silicon-I, pair made of substitutional Sn and substitutional Au (Sn_Si–Au_Si), charge +1, spin 1, about C3v symmetry by r2SCAN on HSE06 geometries (remark: the ground state is unsure) → net spin on all the Au atoms 0.29 electrons, net spin on all the Si atoms 1.70 electrons, net spin on all the Sn atoms 0.01 electrons
bare alpha-Al2O3 (0001), N atom (bonded to H and 2 C, and to Al of the surface) of intact adsorbed HNEtMe, coverage 0.73 per nm² by r2SCAN ΔSCF on r2SCAN+rVV10 geometries (remark: not checked against measurements) → core-level N 1s binding-energy shift (relative to N bonded to H and 2 C in gaseous HNEtMe) 1.43 eV, initial-state part of the N 1s shift (relative to N bonded to H and 2 C in gaseous HNEtMe) 2.50 eV, final-state (screening) part of the N 1s shift (relative to N bonded to H and 2 C in gaseous HNEtMe) -1.07 eV